LAK on r2SCAN+rVV10 geometries predicts that 2H-WSe2 (P63/mmc) with Nb on 12.5% of the W sites (2.0×10²¹ cm⁻³) (bulk layered crystal, periodic array of neutral dopants, at the undoped r2SCAN+rVV10 lattice, no spin-orbit coupling) (remark: not checked against measurements) has a p/N_A of 1.

r2SCAN ΔSCF on r2SCAN+rVV10 geometries predicts that a surface Co atom (bonded to 7 Si, and to N of the adsorbate; 0.6 Å below the adsorbate-free surface's top heavy atom) beside intact adsorbed N2O on bare CoSi2(111), ending in a Si-Co-Si trilayer (coverage 0.91 per nm²) (remark: its lab check passed, but had no case like this; at best metastable, as a reacted form is lower) has a ΔE_B(Co 2p3/2) relative to the substrate line of 0.07 eV, a Co 2p3/2 XPS shift due to initial-state effects, measured from the substrate's own peak of 0.16 eV and a final-state component of the Co 2p3/2 CLS (referenced to the substrate line) of -0.09 eV.